Calculations on monoclinic ordered HgSe0.375S0.125Te0.5 (C2) with optPBE-vdW yield an excess enthalpy over a mechanical mixture of I-42d Hg2SeTe and I-42d Hg2STe of 0.878 meV/atom. With LDA, we obtain for monoclinic ordered HgSe0.125S0.375Te0.5 (C2) an excess enthalpy over a mechanical mixture of I-42d Hg2SeTe and I-42d Hg2STe of 0.915 meV/atom.